Simulation summary

[r²SCAN+rVV10] Pnma Ir2Si(001) on Fm-3m CaF2(110): shortest nearest-neighbor distance across the interface = 2.34 angstrom, interface dipole potential step ΔV = 1.56 eV
[r²SCAN+rVV10] Fd-3m ScNi2(110) on P42/nmc Zn3P2(100): shortest nearest-neighbor distance across the interface = 2.20 angstrom, interface dipole potential step ΔV = -0.62 eV
[r²SCAN+rVV10] PtSi (100) on a Nb2O5 (100) substrate: shortest nearest-neighbor distance across the interface = 1.66 angstrom, interface dipole potential step ΔV = 0.14 eV
[r²SCAN+rVV10] PtTe2 (0001) on a Pd3Te2 (021) substrate: shortest nearest-neighbor distance across the interface = 2.66 angstrom, work function of PtTe2 minus that of Pd3Te2 = -0.32 eV
[r²SCAN+rVV10] ScGe2 (010) on an Ag2O3 (010) substrate: shortest nearest-neighbor distance across the interface = 1.82 angstrom, interface dipole potential step ΔV = -2.23 eV
[r²SCAN+rVV10] I4/mcm Ta2Ni(101) on Pnma CaH2(011): shortest nearest-neighbor distance across the interface = 1.90 angstrom, interface dipole potential step ΔV = 2.16 eV
[r²SCAN+rVV10] RuB2 (110) on an InGaP2 (112) [zincblende (110)] substrate: shortest nearest-neighbor distance across the interface = 2.06 angstrom, interface dipole potential step ΔV = 0.80 eV
[r²SCAN+rVV10] SrSn (010) on an InSe (0001) [P63/mmc] substrate: shortest nearest-neighbor distance across the interface = 3.13 angstrom, interface dipole potential step ΔV = -2.24 eV
[r²SCAN+rVV10] Fe3Si (111) on a SrPo (100) substrate: shortest nearest-neighbor distance across the interface = 2.85 angstrom, interface dipole potential step ΔV = 1.61 eV
[r²SCAN+rVV10] CrSb (10-10) on a SrZnF4 (101) substrate: shortest nearest-neighbor distance across the interface = 1.94 angstrom, interface dipole potential step ΔV = -0.10 eV
[r²SCAN+rVV10] HfSiS (001) on a Gd2Ti2O7 (100) substrate: shortest nearest-neighbor distance across the interface = 2.13 angstrom, interface dipole potential step ΔV = -0.17 eV
[r²SCAN+rVV10] Pnma TiSi(001) on P63mc CdS(11-20): shortest nearest-neighbor distance across the interface = 2.27 angstrom, interface dipole potential step ΔV = -0.40 eV
[r²SCAN+rVV10] Pnma Ni2Si(001) on P2/c ZnWO4(110): shortest nearest-neighbor distance across the interface = 1.75 angstrom, interface dipole potential step ΔV = -1.03 eV
[r²SCAN+rVV10] Ir2P (111) on an YOF (0001) substrate: shortest nearest-neighbor distance across the interface = 2.53 angstrom, interface dipole potential step ΔV = 0.95 eV
[r²SCAN+rVV10] PdTe2 (0001) on a NiBr2 (0001) substrate: shortest nearest-neighbor distance across the interface = 3.63 angstrom, interface dipole potential step ΔV = -0.13 eV
[r²SCAN+rVV10] Ba2CaWO6 (110) on a tetragonal PbTiO3 (210) substrate: shortest nearest-neighbor distance across the interface = 1.85 angstrom, interface dipole potential step ΔV = -2.04 eV
[r²SCAN+rVV10] I-4 Ni3P(110) on F-43m TaRuSb(110): shortest nearest-neighbor distance across the interface = 2.39 angstrom, interface dipole potential step ΔV = 0.84 eV
[r²SCAN+rVV10] ZrB12 (100) on a TiO2 (112) [I41/amd] substrate: shortest nearest-neighbor distance across the interface = 1.46 angstrom, interface dipole potential step ΔV = -1.18 eV
[r²SCAN+rVV10] Pt (111) on a hexagonal CdS (0001)A substrate: shortest nearest-neighbor distance across the interface = 2.23 angstrom, interface dipole potential step ΔV = 0.14 eV
[r²SCAN+rVV10] TiN (100) on an YAlO3 (001) substrate: shortest nearest-neighbor distance across the interface = 2.02 angstrom, interface dipole potential step ΔV = -0.22 eV
[r²SCAN+rVV10] VN (100) on a Sc2Si2O7 (010) substrate: shortest nearest-neighbor distance across the interface = 2.07 angstrom, interface dipole potential step ΔV = 0.35 eV
[r²SCAN+rVV10] Ta2Se (001) on a HgCdTe2 (001) [zincblende (100)] substrate: shortest nearest-neighbor distance across the interface = 3.11 angstrom, interface dipole potential step ΔV = -0.47 eV
[r²SCAN+rVV10] PtCoO2 (0001) on a BaTiSi3O9 (11-20) substrate: shortest nearest-neighbor distance across the interface = 1.97 angstrom
[r²SCAN+rVV10] Fddd TiGe2(010) on Cmce Ba5Sb4(201): shortest nearest-neighbor distance across the interface = 2.79 angstrom, interface dipole potential step ΔV = 1.97 eV